Simulation summary

| formula | space group | system | functional | remark | result |
|---|---|---|---|---|---|
| Ga2GeO5 | Pnnm, orthorhombic | substitutional S on the O site (SO) (site 2 of 4), 1 out of 20 | MS-B86bl | doubtful: it includes the strain energy of another functional's geometry | substitution energy 3.18 eV |
| In4AlN2As3 (11-20) surface | R3m, rhombohedral | film 7.8 angstroms in thickness | r2SCAN | - | ionization potential 5.21 eV |
| Nb4Mo8Ir3Rh | Cm | - | r2SCAN | - | volume 15.9 Å³ per atom |
| Sn3Pt2S8Se2 | P3m1, trigonal | neutral S monovacancy (VS) (site 4 of 8), 60-site supercell | rev-vdW-DF2 | - | calculated widest gap near the Fermi level 0.208 eV; calculated gap between filled and empty levels 0.208 eV |
| Cs3TeO3F3 | R3 | Cl substituting for O, 1 in 9 | r²SCAN+D3(BJ)-ATM | - | net spin moment of the cell 1 μB; largest spin moment on one atom 0.156 μB |
| ordered Ge0.375Si0.625 | I-42m, tetragonal | neutral Si monovacancy (VSi) (next to 3 Ge and 1 Si), 64-site supercell | DSH | doubtful | net spin moment of the cell 2 μB |
| ordered HfS0.5Te1.5 | C2/m, monoclinic | neutral Hf monovacancy (VHf) (8-fold site), 36-site supercell | r²SCAN+rVV10 | - | density of states within about 0.4 eV of the Fermi level 0.278 states/eV per atom |
| ordered ScTe0.5Se0.5 (11-20) surface | P63/mmc, hexagonal | film 9.7 angstroms in thickness | SCAN+rVV10 | - | density of states within about 0.4 eV of the Fermi level 0.659 states/eV per atom |